Computed values

Q: What does DFT (r2SCAN) give for an O atom (bonded to 3 In; to 4 In without the defect; 2.93 Å from the defect) at an O vacancy (charge 0; the missing O was bonded to 3 In; nearest metals In at 1.9 Å, In at 2.0 Å, In at 3.0 Å, Zn at 3.3 Å and In at 3.6 Å) in amorphous InGaZnO4 of low density (4.75 g/cm³) (remark: not checked against measurements; a learned potential made the glass; with the core hole its sign may differ)?
A: The initial-state O 1s binding energy relative to the average for oxygen in the defect-free film is 0.03 eV and the initial-state O 1s core-level shift (CLS) from the same atom's binding energy in the pristine structure is -0.09 eV.